{"formula": "tetragonal In4GeS3(001) surface", "sg": "I4/mmm", "case": "terminated by In2S2 over In2GeS and, on the other side, terminated by In2GeS over In2S2", "xc": "DFT-r2SCAN", "average surface energy of the two slab faces [J/m^2]": 0.34, "average of the principal surface stresses (mean of both faces, tension positive) [N/m]": 1.3}
{"formula": "hexagonal WSe2(0001) surface", "sg": "P6_3mc", "case": "terminated by Se over W, Se and Se", "xc": "r²SCAN+rVV10", "average surface energy of the two slab faces [J/m^2]": 0.19, "cleavage energy [meV Å⁻²]": 24.1, "average of the principal surface stresses (mean of both faces, tension positive) [N/m]": 0.1}
{"formula": "Ge3Si13", "sg": "P1", "case": "(-211) surface, ending in GeSi7 over Ge2Si6 and, on the other side, ending in Ge2Si6 over GeSi7", "xc": "DFT-r2SCAN", "average surface energy of the two slab faces [J/m^2]": 1.58, "average of the principal surface stresses (mean of both faces, tension positive) [N/m]": 0.4}
{"formula": "rhombohedral Al3Rh4Hf(0001) surface", "sg": "R-3m", "case": "terminated by Al over Rh, Al, Rh and Hf and, on the other side, terminated by Rh over Al, Rh and Hf", "xc": "DFT-r2SCAN", "average surface energy of the two slab faces [J/m^2]": 2.10, "average of the principal surface stresses (mean of both faces, tension positive) [N/m]": 2.1}
{"formula": "rhombohedral CuRh4Sc3(0001) surface", "sg": "R-3m", "case": "terminated by a half-occupied layer of Rh over Sc", "xc": "DFT-r2SCAN", "average surface energy of the two slab faces [J/m^2]": 2.05, "average of the principal surface stresses (mean of both faces, tension positive) [N/m]": 2.7}
{"formula": "tetragonal SnCd2GeP4(101) surface", "sg": "I-4", "case": "terminated by a half-occupied layer of P over Cd, P and Sn and, on the other side, terminated by a half-occupied layer of P over Cd", "xc": "DFT-r2SCAN", "average surface energy of the two slab faces [J/m^2]": 0.81, "energy of filled surface states above the top of the valence band [eV]": 0.20, "depth of empty surface states below the conduction band minimum [eV]": 0.37, "average of the principal surface stresses (mean of both faces, tension positive) [N/m]": 1.3}
{"formula": "hexagonal AlNb4C3(0001) surface", "sg": "P6_3/mmc", "case": "terminated by Al over Nb and, on the other side, terminated by Nb over C", "xc": "DFT-r2SCAN", "average surface energy of the two slab faces [J/m^2]": 2.34, "average of the principal surface stresses (mean of both faces, tension positive) [N/m]": 1.9}
{"formula": "tetragonal CoLaSrO4(112) surface", "sg": "I4mm", "case": "terminated by a half-occupied layer of Co over La and, on the other side, terminated by a half-occupied layer of Co over Sr", "xc": "r²SCAN+U", "average surface energy of the two slab faces [J/m^2]": 1.53, "average of the principal surface stresses (mean of both faces, tension positive) [N/m]": 0.3}